First-principles data

Zn<sub>4</sub>GeTe<sub>5</sub> (space group #156) / r2SCAN+rVV10 / net magnetic moment: 0.00 μB per atom
Fe<sub>6</sub>Ga<sub>2</sub>B (space group #189) / r²SCAN / net magnetic moment: 1.67 μB per atom
MgFe<sub>2</sub>PdO<sub>6</sub> (space group #33) / r2SCAN+U / net magnetic moment: 0.00 μB per atom
Tc8GeSi (space group Amm2) / r²SCAN / net magnetic moment: 0.00 μB per atom
BiAsTe<sub>2</sub>S (space group #160) / rev-vdW-DF2 / net magnetic moment: 0.00 μB per atom
ZnBe<sub>4</sub>Te<sub>5</sub> (space group #160) / r2SCAN+rVV10 / net magnetic moment: 0.00 μB per atom
CdTe (space group #181) / r2SCAN+rVV10 / net magnetic moment: 0.00 μB per atom
MgMo<sub>2</sub>(OH)Te<sub>4</sub>Cl (space group #156) / HSE06+D3 / net magnetic moment: 0.00 μB per atom
GaSnBi (space group #160) / r2SCAN+rVV10 / net magnetic moment: 0.00 μB per atom
Ag2MgSiSe4 (space group I-42m) / r2SCAN+rVV10 / net magnetic moment: 0.00 μB per atom
Nd<sub>14</sub>Bi<sub>6</sub>O<sub>15</sub> (space group #38) / r2SCAN+rVV10 (remark: 4f moments left out) / net magnetic moment: 0.00 μB per atom
delafossite CuCoO<sub>2</sub> / r2SCANh / net magnetic moment: 0.00 μB per atom
Li<sub>2</sub>Pb<sub>2</sub>Te<sub>3</sub> (space group #166) / r2SCAN+rVV10 / net magnetic moment: 0.00 μB per atom
CsCdTe<sub>2</sub> (space group #14) / r2SCAN+rVV10 / net magnetic moment: 0.00 μB per atom
WMoO2(OH)2 (space group P-1) / r2SCAN+U / net magnetic moment: 0.00 μB per atom
AgBiGe<sub>2</sub>Se<sub>4</sub> (space group #8) / r2SCAN+D4 / net magnetic moment: 0.00 μB per atom
wolframite InTaO4 (space group P2/c) / r²SCAN / net magnetic moment: 0.00 μB per atom
Nb<sub>2</sub>V (space group #164) / r2SCAN+D4 / net magnetic moment: 0.31 μB per atom
ZrH<sub>3</sub> (space group #160) / r²SCAN / net magnetic moment: 0.00 μB per atom
ScHf2Ti3CuTe2 (space group Amm2) / r2SCAN+rVV10 / net magnetic moment: 0.00 μB per atom
KBe<sub>2</sub>Bi<sub>2</sub> (space group #139) / r²SCAN / net magnetic moment: 0.00 μB per atom
Ag2CdGeS4 (space group I-42m) / r²SCAN / net magnetic moment: 0.00 μB per atom
GeTe<sub>3</sub> (space group #123) / r2SCAN+rVV10 / net magnetic moment: 0.00 μB per atom
TaOBr<sub>3</sub> (space group #136) / r²SCAN / net magnetic moment: 0.00 μB per atom